DFT results

ZrO2:Ga (6.25 cat%) in the monoclinic P21/c phase with compensating V_O on 1.56% of sites, unstressed, disorder represented by a single Zr30Ga2O63 quasirandom cell by DFT-r2SCAN -> direction-averaged clamped-strain static permittivity 19.7, smallest eigenvalue of the static εr tensor at zero strain change 16.6, intermediate principal static κ at fixed strain 20.3, largest principal static εr at constant strain 22.1
interstitial K atom in amorphous hydrogenated silicon carbonitride, a-SiCN:H, containing 21 at.% H, q = +1, midgap Fermi level, mean over the most stable site in each supercell by r²SCAN+rVV10 on r²SCAN geometries (remark: not checked against measurements; the glass is a bond-switching model; the guest binds to a flaw of the glass in some cells; the glass settled further in some cells) -> solution energy relative to bulk K -1.33 eV, solution energy relative to a free K atom -2.25 eV
amorphous mixed oxide of indium, gallium and zinc in the atomic proportions 5:1:6, Zn atom (bonded to 4 O; 3.44 Å from the defect) at an O vacancy holding one H (charge -1; as H on metal; the missing O was bonded to 1 In, 1 Ga and 2 Zn; nearest metals Zn at 2.0 Å, In at 2.1 Å, Zn at 2.3 Å, Ga at 2.4 Å and Zn at 2.9 Å) by HSE06 on r²SCAN geometries (remark: such values missed their lab check; a learned potential made the glass; it may ionize in a larger cell; metals trap two of the electrons, and in HSE06 such forms are almost never as stable as charge +1; the sign means little, as η is near 1) -> C_Q(⁶⁷Zn) -26.1 MHz
breaking in water of the tin–oxygen bond of Sn(OH)3-OSn(OH)3, a cluster mimicking SnO2, by NH2OH binding through its own oxygen, with 3 extra explicit water molecules and 1 M etchant, route where the new group first attaches to the metal by ωB97M-V/C-PCM//B3LYP-D4 (remark: this method missed its lab check; the change with temperature is unreliable; the metal has fewer neighbors than in many solids, so may react far more easily than its film; the metal may hold too few waters; ωB97M-V's barriers on metals are below measured ones; forms with a further bridge, which can be much lower, were left out) -> base-10 logarithm of the per-bond Eyring rate in s⁻¹ at 80 °C and an etchant concentration of 1 mol L⁻¹ 3.0
lone Mo adatom on the Ir-alloyed Ru(0001) surface, with Ir in 25% of top-layer sites by RPBE (remark: the same calculation in r2SCAN+rVV10 missed its lab check on metal adatoms; the added element's arrangement is assumed) -> energy change on adsorbing an isolated atom on the surface (negative if bound) -4.717 eV
Q³ α-cristobalite SiO2(101) surface (4.9 SiOH nm⁻²), band of the O-H stretch of OH bonded to Hf (the highest in wavenumber of 3 such; one mode per cell) at the reacting site before the step Hf-O-H* + SiCl4 → Hf-O-SiCl3* + HCl (earlier: HfCl4 binds at O-H and loses Cl as HCl, then H2O replaces the grafted group's Cl with OH, releasing HCl (three times)), computational cell 1.6 nm² in area by r²SCAN+rVV10 (remark: such values missed their lab check in r2SCAN+rVV10) -> harmonic frequency ω 3928 cm^-1, Morse-estimated fundamental ν01 3743 cm^-1, ω_harm (D in place of H) 2864 cm^-1
HfN in Fm-3m, randomly placed O atoms on N sites, 5.8 per 100 lattice sites, or 12% of the N sites by DFT-PBEsol -> density of states at the Fermi level 0.30 states/(eV atom)
single Cd adatom on suspended graphene with a Stone–Wales (55-77) defect, where the adatom comes to rest by r²SCAN+rVV10 (remark: this method missed its lab check; the atom heals the defect) -> out-of-plane distance from the centre plane of the sheet 3.25 Å
pair of neutral S and Ga atoms in vacuum, lowest state found, head-on (180° c.m. scattering), c.m. energies by scalar-relativistic r²SCAN (remark: not checked against measurements) -> distance of closest approach r0 at E = 1 eV 1.577 Å, distance of closest approach r0 at E = 3 eV 1.518 Å, distance of closest approach r0 at E = 10 eV 1.384 Å, distance of closest approach r0 at E = 30 eV 1.188 Å, distance of closest approach r0 at E = 100 eV 0.921 Å, distance of closest approach r0 at E = 300 eV 0.701 Å
In-doped wurtzite AlN with In on 16.7% of cation sites, (0001) film, equibiaxial strain -3%, one SQS realization, cell contents Al40In8N48 by r²SCAN+rVV10 (remark: not checked against measurements) -> unit-cell parameter a 3.077 Å, cell length c 5.188 Å
second transition state in the aqueous cleavage of the Al-O bond of Al(OH)2(H2O)-OSi(OH)3 (a cluster model of a silicate of Al) by HF with H3O⁺, 3 further explicit waters, etchant at 1 mol/L, its parts already together, a path on which the metal first binds the new group; at this point: 2 H transfers by B3LYP-D4/C-PCM -> Al(central)–O(leaving) bond length 1.917 Å, abs(ν_imag) 739 cm^-1
lone Ru adatom on the Ge-alloyed W(110) surface, with Ge in 25% of top-layer sites by transition-state theory on RPBE with r²SCAN+rVV10's prefactor (remark: not checked against measurements; the added element's arrangement is assumed) -> hopping rate per path in the easiest direction at 25 °C 0.051 s⁻¹, hopping rate per path in the easiest direction at 100 °C 28 s⁻¹, hopping rate per path in the easiest direction at 250 °C 36000 s⁻¹, hopping rate per path in the easiest direction at 400 °C 1.9e+06 s⁻¹